Calculated properties

Crystal & Symmetry & Method & Formation energy from the elements [eV atom⁻¹] \\
\hline
MgIn3GeP5 & C2221 & HSE06 & -0.35 \\
Sn$_{2}$Se$_{3}$ (tin sesquiselenide) & P$\bar{3}$m1 & r²SCAN+rVV10 & -0.43 \\
Fe$_{2}$RuTe$_{3}$Se$_{3}$ & Pmn2$_{1}$ & r²SCAN+rVV10 & -0.27 \\
ZnGa$_{3}$Al$_{2}$As$_{6}$ & P$\bar{4}$m2 & r2SCAN & -0.43 \\
GeAs$_{2}$Te$_{4}$ & R$\bar{3}$m & r²SCAN+D4 & 0.00 \\
Ag$_{2}$Cd$_{3}$SiSe$_{6}$ & Cc & r²SCAN+rVV10 & -0.53 \\
SrCaHgSn & P4/nmm & r2SCAN & -0.74 \\
Nb$_{3}$TeI$_{3}$Cl$_{4}$ & P3m1 & r²SCAN+rVV10 & -1.09 \\
Sr2BiSnO6 & P21/c & r2SCAN & -2.20 \\
Cd$_{2}$AuAlS$_{4}$ & I$\bar{4}$2m & r2SCAN & -0.76 \\
Li$_{2}$IrSi$_{3}$ & P6$_{3}$/mmc & r²SCAN+rVV10 & -0.50 \\
NaAg$_{3}$Cu$_{12}$O$_{8}$ & R$\bar{3}$m & r²SCAN+U & -0.57 \\
CsNiO$_{2}$ & P622 & r²SCAN+U & -1.13 \\
WCl$_{2}$F & Cmcm & r²SCAN+U+rVV10 & -1.46 \\
chalcopyrite Ga$_{0.5}$Al$_{0.5}$As & - & HSEsol & -0.52 \\
MoSeS & P-3m1 & r²SCAN+rVV10 & -0.86 \\